According to RPBE//r2SCAN+rVV10, the reaction Al(HCOO)2* + F* + HCOOH(g) → Al(HCOO)3* + HF(g) at a top Al atom (originally bonded to 2 O and 2 F) on amorphous-phase Al2O3, θ(F) = 7.2 nm⁻² (simulation cell with a 1.11 nm² cross-section parallel to the surface) (remark: not checked against measurements; a state may be metastable; one patch of a glass that a learned potential made; the surface is metastable, as it has a lower form) has an energy of reaction for ligand uptake of 0.05 eV. According to r²SCAN, interstitial H in amorphous InGaZnO4 (charge -1, as a hydroxyl whose O is bonded to Ga at 1.95 Å, Ga at 2.07 Å, In at 2.53 Å, with the next O 1.98 Å from H) (remark: a learned potential made the glass; this method's wavenumbers just missed their lab check) has an ω(O-H), harmonic stretch of 3458 1/cm, a d(O–H) of 0.981 Å and a QTAIM charge of H of 0.61 e.